DFT results

Sr<sub>2</sub>CuS<sub>2</sub>O (Immm, no. 71) by MACE-MPA-0 (machine-learned potential) => arithmetic mean of the Voigt and Reuss shear moduli 22.09 GPa, Young's modulus (Voigt–Reuss–Hill average) 59.18 GPa, highest phonon frequency at q = 0 for the cell used in the calculation 350.5 1/cm, ν<sub>VRH</sub> 0.339, longitudinal wave velocity of the polycrystalline aggregate 4.613 km s⁻¹, polycrystalline transverse sound velocity 2.275 km s⁻¹
V<sub>3</sub>CrMoAl (I4/mmm, no. 139) by SevenNet-l3i5 (machine-learned potential) => arithmetic mean of the Voigt and Reuss shear moduli 53.11 GPa, Young's modulus (Voigt–Reuss–Hill average) 146.9 GPa, highest phonon frequency at q = 0 for the cell used in the calculation 340.1 1/cm, formation energy referenced to the P4/mmm phases of V<sub>3</sub>Cr<sub>2</sub>Al and V<sub>3</sub>Mo<sub>2</sub>Al 15.94 meV atom⁻¹, ν<sub>VRH</sub> 0.383, longitudinal wave velocity of the polycrystalline aggregate 6.544 km s⁻¹
BaSrCo3O5 (Imm2) by PET-OMat-S (machine-learned potential) => arithmetic mean of the Voigt and Reuss shear moduli 47.40 GPa, Young's modulus (Voigt–Reuss–Hill average) 123.6 GPa, highest phonon frequency at q = 0 for the cell used in the calculation 560.3 1/cm, formation energy referenced to the Immm phases of Sr<sub>2</sub>Co<sub>3</sub>O<sub>5</sub> and Ba<sub>2</sub>Co<sub>3</sub>O<sub>5</sub> 0.695 meV atom⁻¹, ν<sub>VRH</sub> 0.304, longitudinal wave velocity of the polycrystalline aggregate 5.403 km s⁻¹
Hf<sub>3</sub>Ni<sub>2</sub>Si<sub>3</sub>Ge (Cm, no. 8) by PET-OMat-S (machine-learned potential) => arithmetic mean of the Voigt and Reuss shear moduli 79.21 GPa, Young's modulus (Voigt–Reuss–Hill average) 203.9 GPa, highest phonon frequency at q = 0 for the cell used in the calculation 459.2 1/cm, formation energy referenced to the C2/m phases of Hf<sub>3</sub>Ni<sub>2</sub>Si<sub>4</sub> and Hf<sub>3</sub>Ni<sub>2</sub>Ge<sub>4</sub> -1.160 meV atom⁻¹, ν<sub>VRH</sub> 0.287, longitudinal wave velocity of the polycrystalline aggregate 5.221 km s⁻¹
Zr<sub>2</sub>Pt<sub>2</sub>GeSi (R3m, no. 160) by r²SCAN => arithmetic mean of the Voigt and Reuss shear moduli 68.23 GPa, Young's modulus (Voigt–Reuss–Hill average) 179.4 GPa, elastic constant C<sub>11</sub> 259.3 GPa, elastic constant C<sub>12</sub> 117.1 GPa, elastic constant C<sub>13</sub> 107.7 GPa, elastic constant C<sub>33</sub> 269.4 GPa
Mg<sub>2</sub>Zn<sub>3</sub>Se<sub>4</sub>Te (R3m, no. 160) by SevenNet-l3i5 (machine-learned potential) => arithmetic mean of the Voigt and Reuss shear moduli 17.71 GPa, Young's modulus (Voigt–Reuss–Hill average) 47.17 GPa, elastic constant C<sub>11</sub> 74.68 GPa, elastic constant C<sub>12</sub> 34.13 GPa, elastic constant C<sub>13</sub> 29.60 GPa, elastic constant C<sub>33</sub> 83.62 GPa
HfTiNi<sub>2</sub>SiGe (Cm, no. 8) by SevenNet-l3i5 (machine-learned potential) => arithmetic mean of the Voigt and Reuss shear moduli 44.61 GPa, Young's modulus (Voigt–Reuss–Hill average) 121.8 GPa, highest phonon frequency at q = 0 for the cell used in the calculation 349.2 1/cm, formation energy referenced to the R3m phases of HfTiNi<sub>2</sub>Si<sub>2</sub> and HfTiNi<sub>2</sub>Ge<sub>2</sub> 6.667 meV atom⁻¹, ν<sub>VRH</sub> 0.366, longitudinal wave velocity of the polycrystalline aggregate 5.161 km s⁻¹
CoNiCu<sub>6</sub> (R3m, no. 160) by PET-OMat-S (machine-learned potential) => arithmetic mean of the Voigt and Reuss shear moduli 57.83 GPa, Young's modulus (Voigt–Reuss–Hill average) 154.3 GPa, elastic constant C<sub>11</sub> 259.3 GPa, elastic constant C<sub>12</sub> 116.4 GPa, elastic constant C<sub>13</sub> 94.48 GPa, elastic constant C<sub>33</sub> 268.4 GPa
V<sub>5</sub>Si (Cmmm, no. 65) by MACE-MPA-0 (machine-learned potential) => arithmetic mean of the Voigt and Reuss shear moduli 60.73 GPa, Young's modulus (Voigt–Reuss–Hill average) 163.9 GPa, ν<sub>VRH</sub> 0.350, longitudinal wave velocity of the polycrystalline aggregate 6.590 km s⁻¹, polycrystalline transverse sound velocity 3.168 km s⁻¹, Θ<sub>D</sub> (elastic) 451.7 K
AgAl<sub>8</sub> (I4/mmm, no. 139) by PET-OMAD-S (machine-learned potential) => arithmetic mean of the Voigt and Reuss shear moduli 35.93 GPa, Young's modulus (Voigt–Reuss–Hill average) 94.17 GPa, elastic constant C<sub>11</sub> 129.0 GPa, elastic constant C<sub>12</sub> 56.74 GPa, elastic constant C<sub>13</sub> 63.14 GPa, elastic constant C<sub>33</sub> 122.1 GPa
elemental sulfur (P3<sub>2</sub>21, no. 154) by r2SCAN+D3(BJ) => arithmetic mean of the Voigt and Reuss shear moduli 8.50 GPa, Young's modulus (Voigt–Reuss–Hill average) 21.75 GPa, elastic constant C<sub>11</sub> 13.93 GPa, elastic constant C<sub>12</sub> 5.53 GPa, elastic constant C<sub>13</sub> 10.22 GPa, elastic constant C<sub>33</sub> 128.8 GPa; vs experimental value: S (Fddd): Young's modulus 19.5 GPa; S (orthorhombic, Fddd): shear modulus 5.3 GPa (single crystal, 298 K, isotropic average)
Zr<sub>5</sub>C<sub>4</sub> (R-3m, no. 166) by PET-OMAD-S (machine-learned potential) => arithmetic mean of the Voigt and Reuss shear moduli 61.61 GPa, Young's modulus (Voigt–Reuss–Hill average) 163.8 GPa, elastic constant C<sub>11</sub> 312.5 GPa, elastic constant C<sub>12</sub> 98.51 GPa, elastic constant C<sub>13</sub> 94.82 GPa, elastic constant C<sub>33</sub> 249.7 GPa
Ni4Co8Pd3Pt (P3m1) by PET-OMat-S (machine-learned potential) => arithmetic mean of the Voigt and Reuss shear moduli 84.33 GPa, Young's modulus (Voigt–Reuss–Hill average) 220.3 GPa, elastic constant C<sub>11</sub> 322.6 GPa, elastic constant C<sub>12</sub> 145.2 GPa, elastic constant C<sub>13</sub> 107.5 GPa, elastic constant C<sub>33</sub> 340.3 GPa
Al<sub>2</sub>AsSb (I-42d, no. 122) by optB86b-vdW => arithmetic mean of the Voigt and Reuss shear moduli 33.36 GPa, Young's modulus (Voigt–Reuss–Hill average) 84.41 GPa, elastic constant C<sub>11</sub> 90.52 GPa, elastic constant C<sub>12</sub> 44.54 GPa
W<sub>2</sub>TiSiC<sub>4</sub> (P3m1, no. 156) by PET-MAD-S 1.6 (machine-learned potential) => arithmetic mean of the Voigt and Reuss shear moduli 71.90 GPa, Young's modulus (Voigt–Reuss–Hill average) 193.0 GPa, elastic constant C<sub>11</sub> 281.9 GPa, elastic constant C<sub>12</sub> 120.5 GPa, elastic constant C<sub>13</sub> 177.3 GPa, elastic constant C<sub>33</sub> 375.5 GPa
Ti<sub>6</sub>TaCo<sub>5</sub> (Immm, no. 71) by PET-OMat-S (machine-learned potential) => arithmetic mean of the Voigt and Reuss shear moduli 48.46 GPa, Young's modulus (Voigt–Reuss–Hill average) 131.7 GPa, ν<sub>VRH</sub> 0.359, longitudinal wave velocity of the polycrystalline aggregate 5.377 km s⁻¹, polycrystalline transverse sound velocity 2.522 km s⁻¹, Θ<sub>D</sub> (elastic) 351.9 K
Sc3Ru2Co (Cmmm) by SevenNet-0 (machine-learned potential) => arithmetic mean of the Voigt and Reuss shear moduli 37.89 GPa, Young's modulus (Voigt–Reuss–Hill average) 104.5 GPa, ν<sub>VRH</sub> 0.379, longitudinal wave velocity of the polycrystalline aggregate 5.365 km s⁻¹, polycrystalline transverse sound velocity 2.369 km s⁻¹, Θ<sub>D</sub> (elastic) 314.4 K
Lu<sub>2</sub>AuCu (Pmc2<sub>1</sub>, no. 26) by PET-OMat-S (machine-learned potential) => arithmetic mean of the Voigt and Reuss shear moduli 30.58 GPa, Young's modulus (Voigt–Reuss–Hill average) 82.15 GPa, ν<sub>VRH</sub> 0.343, longitudinal wave velocity of the polycrystalline aggregate 3.285 km s⁻¹, polycrystalline transverse sound velocity 1.605 km s⁻¹, Θ<sub>D</sub> (elastic) 193.5 K
Ni<sub>3</sub>CoPt<sub>2</sub> (Pm, no. 6) by EAM (force field) => arithmetic mean of the Voigt and Reuss shear moduli 56.98 GPa, Young's modulus (Voigt–Reuss–Hill average) 156.1 GPa, highest phonon frequency at q = 0 for the cell used in the calculation 280.4 1/cm, formation energy referenced to the P2/m phases of NiPt and NiCo -33.42 meV atom⁻¹, ν<sub>VRH</sub> 0.370, longitudinal wave velocity of the polycrystalline aggregate 4.360 km s⁻¹
PdPt2Zn2O8 (C2) by MACE-MPA-0 (machine-learned potential) => arithmetic mean of the Voigt and Reuss shear moduli 26.76 GPa, Young's modulus (Voigt–Reuss–Hill average) 74.82 GPa, highest phonon frequency at q = 0 for the cell used in the calculation 605.1 1/cm, formation energy referenced to the C2/m phases of Pd<sub>3</sub>Zn<sub>2</sub>O<sub>8</sub> and Pt<sub>3</sub>Zn<sub>2</sub>O<sub>8</sub> -1.679 meV atom⁻¹, ν<sub>VRH</sub> 0.398, longitudinal wave velocity of the polycrystalline aggregate 4.425 km s⁻¹
AgCuIn<sub>2</sub>Se<sub>4</sub> (I-42m, no. 121) by GGA-PBEsol => arithmetic mean of the Voigt and Reuss shear moduli 18.20 GPa, Young's modulus (Voigt–Reuss–Hill average) 49.50 GPa, elastic constant C<sub>11</sub> 73.89 GPa, elastic constant C<sub>12</sub> 52.91 GPa, elastic constant C<sub>13</sub> 51.36 GPa, elastic constant C<sub>33</sub> 71.82 GPa
SrPdZn (Pnma, no. 62) by PET-OMat-S (machine-learned potential) => arithmetic mean of the Voigt and Reuss shear moduli 20.79 GPa, Young's modulus (Voigt–Reuss–Hill average) 54.96 GPa, ν<sub>VRH</sub> 0.322, longitudinal wave velocity of the polycrystalline aggregate 3.553 km s⁻¹, polycrystalline transverse sound velocity 1.822 km s⁻¹, Θ<sub>D</sub> (elastic) 213.9 K
HgMg<sub>2</sub>Zn<sub>2</sub>SeTe<sub>4</sub> (Cm, no. 8) by PET-OMat-S (machine-learned potential) => arithmetic mean of the Voigt and Reuss shear moduli 15.97 GPa, Young's modulus (Voigt–Reuss–Hill average) 42.07 GPa, highest phonon frequency at q = 0 for the cell used in the calculation 283.4 1/cm, formation energy referenced to the R3m phases of HgZn<sub>4</sub>SeTe<sub>4</sub> and HgMg<sub>4</sub>SeTe<sub>4</sub> 7.744 meV atom⁻¹, ν<sub>VRH</sub> 0.318, longitudinal wave velocity of the polycrystalline aggregate 3.422 km s⁻¹
Zr<sub>4</sub>Ir<sub>4</sub>SiGe<sub>3</sub> (Pm, no. 6) by SevenNet-0 (machine-learned potential) => arithmetic mean of the Voigt and Reuss shear moduli 37.19 GPa, Young's modulus (Voigt–Reuss–Hill average) 104.0 GPa, highest phonon frequency at q = 0 for the cell used in the calculation 339.1 1/cm, formation energy referenced to the Pnma phases of ZrIrGe and ZrIrSi 3.798 meV atom⁻¹, ν<sub>VRH</sub> 0.399, longitudinal wave velocity of the polycrystalline aggregate 4.429 km s⁻¹